DFT results

An O atom (neighbours Ga at 1.89 Å (which has 5 O), Zn at 2.12 Å (5 O), In at 2.24 Å (6 O), In at 2.33 Å (6 O)) in amorphous In-Ga-Zn-O (In:Ga:Zn = 2:3:1) (defect-free, quenched sample 3, 1 eV broadening, energy scale calibrated to ZnO's measured peak) was studied in r2SCAN with half a core hole (remark: such values missed their lab check; a learned potential made the glass), where its onset of the O K-edge absorption (where the cross-section reaches 0.25 Mb) equals 531.77 eV, its centroid of the O K-edge absorption (over 528 to 548 eV) equals 538.63 eV, its peak energy of the O K-edge absorption (1st of 2 peaks) equals 533.3 eV and its peak energy of the O K-edge absorption (2nd of 2 peaks) equals 538.6 eV.